Simulation summary

r²SCAN+rVV10 gives Re3Se4Br in P2_1/c a shear elastic modulus of 18 GPa and a Young's modulus of elasticity of 44 GPa.

r²SCAN+U predicts that CoSn(PO4)2 in P2_1/m has a shear elastic modulus of 45 GPa and a Young's modulus of elasticity of 103 GPa.